Simulation summary

We ran LAK on r2SCAN geometries on an O atom (bonded to 3 In; 3.09 Å from the defect) at interstitial H (charge +1; as a hydroxyl; nearest metals In at 2.6 Å, In at 2.6 Å, In at 2.9 Å, In at 3.0 Å and In at 3.2 Å) in glassy In₂O₃ (remark: such values missed their lab check; a learned potential made the glass) and found that its ¹⁷O quadrupolar coupling constant C_Q is -2.19 MHz.
When an In atom (bonded to 6 O at 2.07 to 2.56 Å) in a-In–Ga–Zn–O with cation ratio In:Ga:Zn = 2:1:2 (pristine, quenched model 1) is calculated with r2SCAN with semicore states (remark: such values missed their lab check, which had only other elements; a learned potential made the glass), the quadrupole coupling constant C_Q of ¹¹⁵In is -250 MHz.
When the reaction H* + H* → H2(g) (recombinative desorption) at the two atoms of one dimer (Si-H and Si-H) on otherwise clean Si0.25Ge0.75(001)-2×1 (2.51 nm² cell) is calculated with r2SCAN+rVV10 (remark: not checked against measurements; one random arrangement of the alloy), the E_rxn to fully separated products is 2.03 eV, the reaction energy with products still adsorbed is 1.99 eV and the desorption energy E_des (gaseous product) is 0.05 eV.
When SiH₂I* dissociation to SiHI* + H* on the NiSi(111) surface exposing both Ni and Si is calculated with optB88-vdW//rev-vdW-DF2 (remark: not checked against measurements), the reaction energy E_rxn, non-interacting separate adsorbates is -0.49 eV.
When HfI4 adsorbed on a full inhibitor layer of butanethiol (bound by BuSH + OH* → C4H9S* + H2O; 3.3 per nm²), less one molecule per cell, on amorphous HfO2 with 6.7 OH per nm² (1.19 nm² cell, gas at 10 Pa) is calculated with transition-state theory on ωB97M-V//r2SCAN+rVV10 (remark: not checked against measurements; one patch of a glass that a learned potential made; with estimated vibrations), the log10(equilibrium coverage) of the molecularly adsorbed species at 250 °C, as a fraction of sites and with reactions neglected is 0.0.
When an ordered monolayer of the thiol C8H18S (R-SH → RS* + H*, R = octyl, H* on a surface anion) on bare wurtzite ZnO(10-10) (2.98 molecules per nm², 1 per cell) is calculated with rev-vdW-DF2 (remark: this kind of calculation missed its lab check; such tilts were far too large), the angle between the chain axis and the surface normal is 60 °.
We ran DD-r2SCAN on a Hᵢ-F_{O} pair in bixbyite Sc₂O₃ (lowest formation energy configuration for each q) (remark: the pair may not be bound; not checked against measurements) and found that its transition level (2+/0) above Ev is 4.00 eV, its pressure coefficient of ε(+2/0) − EV is 0 meV/GPa and its pressure coefficient of EC − ε(+2/0) is 8 meV/GPa.
We ran one-shot HSE06 on r2SCAN+rVV10 orbitals and geometries on a substrate-free ZrO₂ film with a thickness of 6 cation layers, cut parallel to the (010) plane of the polar Pca21 crystal (bare 2×1 slab, polar axis along c) (remark: this method missed its lab check; the k-mesh can miss a band edge) and found that its E_vac − E_VBM(bulk) averaged over both surfaces is 9.03 eV.
When Mg/Nb co-doped tetragonal ZrO₂ (P42/nmc) with 3.12% Mg and 6.25% Nb on the cation sites (unstressed, disorder represented by a single Zr₂₉Nb₂MgO₆₄ quasirandom cell) is calculated with r2SCAN+rVV10 (remark: this method missed its lab check), the average clamped static dielectric constant is 51.7, the minimum principal static dielectric constant (clamped, constant strain) is 18.7, the intermediate principal static dielectric constant at constant strain is 66.0 and the highest principal static k value at fixed strain is 70.3.
When single W atom on S-deficient freestanding monolayer 1T-SnS₂, with a closest pair of S atoms removed from the top and bottom surfaces (adsorption site, 46-atom periodic sheet) is calculated with r2SCAN+rVV10, the highest occupied eigenvalue aligned to the electrostatic vacuum potential on the atom's side is -5.93 eV and the lowest unoccupied eigenvalue aligned to the electrostatic vacuum potential on the atom's side is -5.16 eV.
We ran transition-state theory on PBE0-D3(BJ) with Lindemann falloff on the gas-phase reaction AlH(CH3)F → Al(CH3) + HF (remark: the same calculation in ωB97M-V missed its lab check on main-group rates) and found that its log10 of the first-order rate constant in s⁻¹ at 300 °C under 100 Pa of N₂ is -15.4.
We ran HSE06 on r2SCAN geometries on slip by 1/2[110] on (001) in PbS (space group Fm-3m) (between atomic planes 2.99 Å apart) (remark: not checked against measurements) and found that its γ_usf with in-plane atomic positions held fixed and relaxation along the plane normal is 264 mJ/m².
We ran r2SCAN+rVV10 on the reaction MoO2Cl2 → MoO2Cl* + Cl* (dissociative adsorption) on clean Au(111) (1.16 nm² slab cell) (remark: not checked against measurements) and found that its E_ads of the unreacted molecule (negative = bound) is -0.65 eV and its ΔE_rxn from the separated reactants to the product is -0.50 eV.
When one impact of a neutral 25 eV Ar atom on rearranged form of amorphous SiO2 with F (incident along the normal, on a line that passes 0.81 Å from F at the top and 1.47 Å from Si 1.3 Å below the top, slab at 0 K, depths below the host's highest atom, negative above it) is calculated with r2SCAN molecular dynamics (remark: the total energy wasn't well conserved; one trajectory, not a mean; a learned potential made the glass), the rise in potential energy 564.2 fs into the simulation is 7.46 eV.
We ran HSE06 on Siᵢ in cadmoselite (CdSe) (using elemental reference phases for the atomic chemical potentials) (remark: a lower state may be missing; not checked against measurements) and found that its formation energy with the Fermi level at midgap is 2.15 eV, its ground-state defect charge for EF − EV = Eg/2 is 2 e and its formation energy in the +2 charge state with the Fermi level at the valence band maximum is 0.57 eV.
We ran r2SCAN with semicore states on a Ga atom (bonded to 4 O at 1.83 to 1.88 Å) in amorphous Ga-Zn oxide (Ga:Zn = 5:1) (defect-free, quenched sample 2) (remark: such values missed their lab check; a learned potential made the glass) and found that its C_Q (e²qQ/h) of ⁷¹Ga is 21.7 MHz.